When a near-interface dangling-bond defect on a Si atom bonded to two other Si atoms and one O, in Al-doped HfO2/SiO2 on (001) silicon (0.5 Å into the Si from interface 4, the lower (001) face of Si against SiO2) is calculated with HSE (remark: one site in one model; this method missed its lab check), the isotropic HFCC (29Si) of the atom with the largest spin population, charge state 0 is -458.9 MHz. We ran HSE on a near-interface Si dangling bond backed by three C, SiO2 on 4H-SiC(11-20) (0.8 Å into the 4H-SiC from interface 1) (remark: one site in one model; this method missed its lab check) and found that its isotropic HFCC (29Si) of the atom with the largest spin population, charge state 0 is -663.2 MHz. When a Ge vacancy near the interface of pseudomorphic Si0.75Ge0.25 on Si(001) (0.7 Å into the Si0.75Ge0.25 from interface 1, at a site bonded to 4 Si) is calculated with HSE (remark: one site in one model; the defect moves or rebonds away from this site; this method missed its lab check), the isotropic HFCC (29Si) of the atom with the largest spin population, charge state -1 is -388.8 MHz. We ran HSE on an N vacancy near the interface of Si3N4 on the polar faces of Al0.25Ga0.75N (1.2 Å into the amorphous Si3N4 from interface 1, the metal face, (0001), of Al0.25Ga0.75N against Si3N4, at a site bonded to 1 Ga + 2 Si) (remark: one site in one model; this method missed its lab check) and found that its isotropic HFCC (29Si) of the atom with the largest spin population, charge state +2 is -255.0 MHz. When a Si dangling bond (backed by three Si, a centre of the Pb family) near the interface of SiO2/Si(110) (0.9 Å into the Si from interface 2) is calculated with HSE (remark: one site in one model; this method missed its lab check), the isotropic HFCC (29Si) of the atom with the largest spin population, charge state 0 is -220.5 MHz. We ran HSE on an N vacancy near the interface of a SiO2 layer on top of Si3N4 (4.6 Å into the amorphous Si3N4 from interface 1, at a site bonded to 3 Si) (remark: one site in one model; this method missed its lab check) and found that its isotropic HFCC (29Si) of the atom with the largest spin population, charge state -2 is -557.1 MHz. We ran HSE on near-interface H interstitial in Si4O5N2/Si(001) (5.5 Å into the Si from interface 1, bonded to 2 Si at charge +1, bonded to 1 Si at charge -1) (remark: one site in one model; this method missed its lab check) and found that its isotropic HFCC (29Si) of the atom with the largest spin population, charge state 0 is -156.3 MHz. We ran HSE on near-interface N vacancy in Si2N2O/Si(001) (2.6 Å into the amorphous Si2N2O from interface 2, at a site bonded to 3 Si) (remark: one site in one model; the defect moves or rebonds away from this site; this method missed its lab check) and found that its isotropic HFCC (29Si) of the atom with the largest spin population, charge state 0 is -852.6 MHz. When near-interface N vacancy in Si3N4/Si(001) (4.3 Å into the amorphous Si3N4 from interface 2, at a site bonded to 3 Si) is calculated with HSE (remark: one site in one model; this method missed its lab check), the isotropic HFCC (29Si) of the atom with the largest spin population, charge state 0 is -804.3 MHz. When an O vacancy near the interface of amorphous SiO2 on amorphous InGaZnO4 (0.3 Å into the amorphous SiO2 from interface 1, at a site bonded to 1 In + 1 Si + 1 Zn) is calculated with HSE (remark: one site in one model; this method missed its lab check), the isotropic HFCC (29Si) of the atom with the largest spin population, charge state +1 is -465.1 MHz. When a-ZrO2/a-SiO2 interface with a nearby oxygen vacancy (0.3 Å into the amorphous ZrO2 from interface 1, at a site bonded to 1 Si + 1 Zr) is calculated with HSE (remark: one site in one model; this method missed its lab check), the isotropic HFCC (29Si) of the atom with the largest spin population, charge state +1 is -706.3 MHz. We ran HSE on an O vacancy with added F near the interface of HfO2/SiO2 on Si0.75Ge0.25(001) strained to Si (0.1 Å into the amorphous SiO2 from interface 1, the upper (001) face of Si0.75Ge0.25 against SiO2) (remark: one site in one model; this method missed its lab check) and found that its isotropic HFCC (29Si) of the atom with the largest spin population, charge state 0 is -410.9 MHz. We ran HSE on an O vacancy with added F near the interface of SiO2 on Si0.75Ge0.25(001) strained to Si (1.8 Å into the amorphous SiO2 from interface 1) (remark: one site in one model; this method missed its lab check) and found that its isotropic HFCC (29Si) of the atom with the largest spin population, charge state 0 is -413.5 MHz. We ran HSE on an O vacancy near the interface of amorphous HfO2 on amorphous SiO2 (3.1 Å into the amorphous SiO2 from interface 1, at a site bonded to 2 Si) (remark: one site in one model; this method missed its lab check) and found that its isotropic HFCC (29Si) of the atom with the largest spin population, charge state +1 is -1156.3 MHz. When near-interface H interstitial in HfO2/Si(001) (7.9 Å into the Si from interface 2, the lower (001) face of Si against HfO2, bonded to 2 Si at charge +1, bonded to 1 Si at charge -1) is calculated with HSE (remark: one site in one model; this method missed its lab check), the isotropic HFCC (29Si) of the atom with the largest spin population, charge state 0 is -127.0 MHz. When a Ga dangling bond (backed by two As and one O) with Si in place of the Ga near the interface of Al2O3 on cation-terminated In0.5Ga0.5As(001) (0.4 Å into the In0.5Ga0.5As from interface 1, the upper cation-terminated (001) face of In0.5Ga0.5As against Al2O3) is calculated with HSE (remark: one site in one model; this method missed its lab check), the isotropic HFCC (29Si) of the atom with the largest spin population, charge state -1 is -117.0 MHz.